Computed values

* NH3* → NH2* + H* on Ru(10-15) precovered with 5.9 C2H5/nm², simulation cell of 1.35 nm² in the surface plane: harmonic transition-state theory on r2SCAN+rVV10//rev-vdW-DF2 (remark: the same calculation in rev-vdW-DF2 missed its lab check on clean surfaces' barriers; the layer has a lower arrangement that the search missed; the layer rearranges into a higher form than its reference, and a lower one may exist; the search may have missed a lower arrangement of the layer) log10 of the forward rate constant in s⁻¹ (200 °C) 5.2, log10 of the forward rate constant in s⁻¹ (300 °C) 6.5, log10 of the forward rate constant in s⁻¹ (400 °C) 7.5
* reaction of adsorbed Al(CH3)3 with adsorbed MoF6 to form adsorbed Al(CH3)3F and MoF5 on Mo(110): harmonic transition-state theory on rev-vdW-DF2 (remark: this method missed its lab check on barriers; an adsorbed state has a lower form, perhaps behind a barrier; only an estimate, as no saddle converged) log10 of the forward rate constant in s⁻¹ (200 °C, per site at unit coverages) 13.0, log10 of the forward rate constant in s⁻¹ (300 °C, per site at unit coverages) 13.1, log10 of the forward rate constant in s⁻¹ (400 °C, per site at unit coverages) 13.1